DFT results

A B atom (bonded to 3 F, and to O of the surface) of intact adsorbed BF3 on α-cristobalite SiO2(101) slab with single (Q3) silanols at a coverage of 4.9 nm⁻² (adsorption density 0.61 nm⁻²) was studied in r2SCAN+rVV10, where its d_min(B–F) equals 1.34 Å, its longest B–F bond equals 1.38 Å, its B(adsorbate)-O(surface) bond distance equals 1.66 Å and its height relative to the topmost heavy atom of the surface before adsorption equals 1.4 Å.